{"formula": "Si(111), with one H on each top Si atom", "case": "etch step (*Si)SiF3 + H2O2(g) → *Si(OH) + SiF3(OH)(g) (H2O2 breaking the last Si-Si back bond; once the site has reacted with 2 HF), 1.15 nm² cell", "xc": "HSE06-D3(BJ)//r2SCAN+rVV10 with a CCSD(T) cluster correction", "remark": "not checked against measurements", "reactant adsorption energy before reaction (negative means binding) [eV]": -0.26, "overall reaction energy, separated reactants to separated products [eV]": -5.35, "energy change from the separated reactants to the products as adsorbed, desorption not included [eV]": -5.79, "desorption energy (E_des) of the gas-phase product [eV]": 0.44}